* a-Si3N4 surface at coverages of 4.3 nm⁻² for NH2 and 4.3 nm⁻² for NH, Ru atom (in a molecule with no bond to the surface; bonded to 10 C) of intact adsorbed Ru(EtCp)2, coverage 0.86 per nm²: r2SCAN ΔSCF on r2SCAN+rVV10 geometries (remark: not checked against measurements; one small patch, and a learned potential made the glass; the surface is metastable, as it has a lower form; less sure for a transition metal in a compound) core-level Ru 3d5/2 binding-energy shift (relative to Ru bonded to 10 C in gaseous Ru(EtCp)2) -0.87 eV, initial-state part of the Ru 3d5/2 shift (relative to Ru bonded to 10 C in gaseous Ru(EtCp)2) -0.07 eV, final-state (screening) part of the Ru 3d5/2 shift (relative to Ru bonded to 10 C in gaseous Ru(EtCp)2) -0.80 eV
* fully NH-covered TiN(111), with NH on the N sites that continue the bulk lattice, Ru atom (bonded to 4 O) of intact adsorbed RuO4, coverage 1.08 per nm²: RPBE ΔSCF on r2SCAN+rVV10 geometries (remark: not checked against measurements; an idealized termination; a bond of the surface opens; less sure for a transition metal in a compound) XPS chemical shift of Ru 3d5/2 vs. Ru bonded to 4 O in RuO4(g) (adsorbate-free surface work function added) -9.92 eV